First-principles data

Task: estimate the DFT-HSE06 result for the S–vacancy pair (S(Si)–V(Si)) in Si-I (charge +1, spin 1/2, about Cs symmetry, nucleus: Si with 3 Si at 2.34 Å, with the most spin) (remark: the isotropic part lacks core polarization).
Answer: isotropic ²⁹Si hyperfine coupling a -301 MHz and axial ²⁹Si hyperfine coupling b (A∥ = a + 2b) -57.1 MHz

Task: estimate the r²SCAN on HSE06 geometries result for a complex of As at the Si position and interstitial O (As(Si)–O(i)) in α-quartz SiO2 (charge 0, spin 1/2, about C1 symmetry, nucleus: Si with 4 O at 1.61 to 1.62 Å, 2.98 Å from the atom with the most spin) (remark: the isotropic part lacks core polarization).
Answer: isotropic ²⁹Si hyperfine coupling a 7.02 MHz and axial ²⁹Si hyperfine coupling b (A∥ = a + 2b) -0.55 MHz

Task: estimate the r²SCAN on HSE06 geometries result for a vacancy of Si next to interstitial F in 4H-SiC in P63mc (4H polytype, charge 0, spin 3/2, on the hexagonal site of Si, about Cs symmetry, nucleus: Si with 4 C at 1.83 to 1.90 Å, 1.83 Å from the atom with the most spin, mean of 4 alike) (remark: a state with opposed spins is lower; not HSE06's ground state; the isotropic part lacks core polarization).
Answer: isotropic ²⁹Si hyperfine coupling a 11.9 MHz and axial ²⁹Si hyperfine coupling b (A∥ = a + 2b) 0.15 MHz

Task: estimate the DFT-HSE06 result for Zn at the Si position (Zn(Si)) in beta-Si3N4 in P63/m, no. 176 (charge -1, spin 1/2, about Cs symmetry, nucleus: Si with 4 N at 1.72 to 1.74 Å, 1.74 Å from the atom with the most spin, mean of 2 alike) (remark: the isotropic part lacks core polarization).
Answer: isotropic ²⁹Si hyperfine coupling a 28.7 MHz and axial ²⁹Si hyperfine coupling b (A∥ = a + 2b) 0.34 MHz